DFT results

Q: What does r2SCAN+rVV10 give for a single Hf atom adsorbed on Zn(0001)?
A: The shortest distance to an Zn atom at the most stable adsorption site is 2.51 Å, the vertical distance above the outermost atom of the clean surface, at the minimum-energy site is 1.78 Å, the QTAIM (Bader) charge at the minimum-energy site is 1.02 e and the magnitude of the Hirshfeld atomic spin population N↑ − N↓ of the adatom at the minimum-energy site is 0.00 μB.